Simulation summary

## CoAg (P3m1), (11-20)-oriented surface, 8.1 Å thick layer
HSE results
remark: doubtful: the cells may be in different spin or electronic states, so their differences needn't come from the stated change
total magnetic moment per atom: 1.03 μB/atom